Calculations on the Mg_In–Ge_In pair in bixbyite indium sesquioxide (space group Ia-3) (q = 0, In sites with In–O = 2.18 Å (×6) and In–O = 2.13–2.23 Å (×6), respectively) with DFT-r2SCAN (remark: such values missed their lab check, which had only other elements) yield an In 3d core-electron binding energy shift ΔCEBE referenced to defect-free bulk (initial-state model, mean of 2 atoms at a distance of 2.8 Å from the defect centre) of 0.03 eV, an initial-state chemical shift of the indium 3d binding energy for one atom 3.9 Å from the centre of the defect, referenced to the perfect lattice of -0.08 eV and an initial-state chemical shift of the indium 3d binding energy for one atom 4.5 Å from the centre of the defect, referenced to the perfect lattice of -0.14 eV.